First-principles data

| formula | symmetry | case | theory | remark | result |
|---|---|---|---|---|---|
| bare tetragonal SrTiO3(001), SrO-ended | - | ordered monolayer of the sulfonic acid C4H10O3S (R-SO3H → RSO3* + H*, R = butyl, H* on a surface anion), packing density 4.95 molecules/nm², 3 per supercell | rev-vdW-DF2 | this kind of calculation missed its lab check | monolayer thickness (top atom of the uncoated surface to top atom of the molecules, excluding H) 7.7 Å |
| Al3 Ni2 | P-3m1, No. 164 | unsupported Ø 0.61 nm nanowire with [10-10] axial orientation, made, 15-atom Al9Ni6 repeat unit, axial transport at 300 K, atomic-sphere projection | r2SCAN | - | relative contribution of under-coordinated atoms to the ballistic conductance 98.0 % |
| extra O atom at an interstitial site near the amorphous HfO2/amorphous InGaZnO4 interface | - | in a-HfO2 0.8 Å from interface 2, nearest neighbours 1 Hf + 1 In + 1 O when q = 0, 3 Hf + 1 In when q = -2 | HISS | one site in one model; not converged with the cell's size; the same calculation in HSE06 missed its lab check | defect effective U parameter centered on charge state -1 -0.60 eV |
| 4H-silicon carbide | - | B replacing Si complexed with Be replacing Si (BSi–BeSi), 4H polytype, charge -1, on the Si site with 4 C at 1.89 to 1.90 Å, atom: B with 4 C at 1.61 to 1.96 Å, part of the defect | PBEsol ΔSCF on r2SCAN geometries | such values missed their lab check, which had only other elements | B 1s XPS chemical shift vs. B on the Si site (q = -1) 0.08 eV |
| gallium arsenide | - | C replacing As complexed with a vacancy on the Ga sublattice (CAs–VGa), net magnetization 1 μB (q = -1), 2 μB (q = -2), metastable geometry for q = -1 | DD-r2SCAN | may be a broken-symmetry spin state; the pair isn't bound at some charges | ΔQ in the one-dimensional configuration coordinate diagram (-1/-2) 3.37 amu^½ Å; maximum ionic displacement between the -1 and -2 charge states 0.27 Å |
| cyclo[C(CHCH3)CHCHCHCH] adsorbed on Ni/Si-terminated NiSi(010) (axes b < a < c) | - | - | rev-vdW-DF2 | - | ΔE_ZPE upon adsorption 0.03 eV; net charge of the adsorbed species by Bader analysis -1.56 e; adsorption-induced work function shift Δφ for a surface area of 1.16 nm² per adsorbate -0.90 eV; upper end of the adsorbate's harmonic vibrational spectrum 3123 cm^-1 |
| gas-phase ligand exchange between Ta(CH3)Cl4 and Al(CH3)3 to form Ta(CH3)2Cl3 and Al(CH3)2Cl | - | - | collision-limit rate theory on ωB97M-V//ωB97X-D3(BJ) | not checked against measurements; no saddle was found, and the real rate may be far lower | common logarithm of an upper bound on the second-order rate coefficient in cm³ molecule⁻¹ s⁻¹ at 100 °C in the infinite-pressure limit -9.5; common logarithm of an upper bound on the second-order rate coefficient in cm³ molecule⁻¹ s⁻¹ at 200 °C in the infinite-pressure limit -9.5; common logarithm of an upper bound on the second-order rate coefficient in cm³ molecule⁻¹ s⁻¹ at 300 °C in the infinite-pressure limit -9.4; common logarithm of an upper bound on the second-order rate coefficient in cm³ molecule⁻¹ s⁻¹ at 400 °C in the infinite-pressure limit -9.4 |
| rutile TiO2 with 1 Bi for Ti and 1 F for O in 16 formula units | - | lowest arrangement found, stress-free, space group Fmm2 | r2SCAN+rVV10 | not checked against measurements; the rutile cell can't hold a distortion that may lower it | effective CN of Bi atoms 6; greatest distance of any Bi atom from its ideal site 0.04 Å; greatest distance of any O atom from its ideal site 0.31 Å; greatest distance of any F atom from its ideal site 0.10 Å |
| first transition structure for scission of the Si-O bond of Si(OSiH3)(OH)2-OSiH3, a molecular model of SiO2, by the F⁻ ion in water | - | 1 further explicit water, etchant at 1 mol/L, associative path; at this point: Si-F forms | B3LYP-D4/C-PCM | - | d(Si–O) for the bond to the leaving group 1.648 Å; magnitude of the imaginary vibrational frequency 148 cm^-1; forming Si–F bond distance 2.224 Å; angle θ between the incipient bond and the bond to the leaving group (LG) 81 deg |
| amorphous oxide of Ga and Zn in the atomic ratio 1:1 | - | O atom (bonded to 1 Ga and 2 Zn at 1.84 to 1.96 Å) (the lower in coupling of 2 such), quenched, defect-free, sample ID 5 | r2SCAN | such values missed their lab check; a learned potential made the glass | oxygen-17 quadrupolar coupling C_Q 4.91 MHz; EFG asymmetry parameter η 0.49 |
| bixbyite yttria | - | vanadium replacing Y, at the Y site with 6 O neighbors (average distance 2.28 Å), spin moment 2 μB in the 0 charge state and 3 μB in the -1 charge state | HISS | such values missed their lab check | reorganization energy in charge state 0, from the optimized geometry of charge state -1 1.43 eV; mean number of phonons emitted (Huang–Rhys factor) on relaxing in charge state 0 from the charge -1 geometry 24; effective vibrational quantum ħΩ at charge 0 along the generalized coordinate Q between charge states 0 and -1 56 meV; reorganization energy in charge state -1, from the optimized geometry of charge state 0 1.39 eV; mean number of phonons emitted (Huang–Rhys factor) on relaxing in charge state -1 from the charge 0 geometry 26; effective vibrational quantum ħΩ at charge -1 along the generalized coordinate Q between charge states 0 and -1 49 meV |
| β-Si3N4(0001) with 6.0 NH2 and 6.0 NH per nm² | - | band of the Mo-N stretch of N bonded to Mo and Si (mixed with the Si-N stretch of N bonded to Mo and Si; twist of NH2 bonded to two Si; one mode per cell) at the reacting site before the step N-MoF5* + NH3 → N-MoF4(NH2)* + HF (earlier: MoF6 binds at N-H and loses F as HF; one surface proton had also moved), 1.5 nm² cell | rev-vdW-DF2 | such values missed their lab check in r2SCAN+rVV10 | harmonic frequency 1069 cm^-1 |
| ligand exchange [VO(H2O)5]²⁺ + C2H4NO2⁻ ⇄ [VO(C2H4NO2)(H2O)3]⁺ + 2 H2O in aqueous medium | - | ligand, in any protonation state: glycinate | LC-ωPBE-D3(BJ)/SMD//B3LYP-D4 with no outer waters | the same calculation in ωB97M-V/SMD missed its lab check; the method's mean absolute error on like measurements is 10.4 log units | base-10 logarithm of the binding constant K at 25 °C 20.8 |
| otherwise H-terminated Si(110) | - | band of the Si-H stretch of SiH3 bonded to Si (one mode per cell) at the reacting site after the step SiH3Cl(g) → SiH3* + Cl* (at two bonded surface atoms (bare Si and bare Si)), cell area 1.3 nm² | r2SCAN+rVV10 | not checked against measurements; the product may have lower forms | infrared intensity per cell for polarization perpendicular to the surface 0.1 km/mol |
| CdTe:I (F-43m, N_I = 9.0×10²⁰ cm⁻³, 6.25% of Te sites) | - | periodic impurity array (q = 0), undoped r2SCAN+rVV10 latt. params., w/o SOC | HSE06 on r2SCAN geometries | not checked against measurements; the sampled k-points may miss some valleys | Fermi level relative to the conduction band minimum of the undoped host at the same electron concentration with a jellium background 1.227 eV |
| amorphous mixed oxide of indium, gallium and zinc in the atomic proportions 2:1:1 | - | O atom (bonded to 1 In, 2 Ga and 1 Zn; 3.57 Å from the defect) at interstitial H (charge +1; as a hydroxyl; nearest metals Ga at 2.4 Å, Ga at 2.6 Å, Ga at 2.8 Å, In at 3.1 Å and Zn at 3.1 Å) | HSE06 on r2SCAN geometries | such values missed their lab check; a learned potential made the glass | oxygen-17 quadrupolar coupling C_Q 4.49 MHz |